DFT results

We ran r2SCAN+rVV10 on a (001)-oriented surface of Cs₈Pb₃Sn₂S₄ (space group P1) and found that its specific surface energy is 0.25 J m⁻².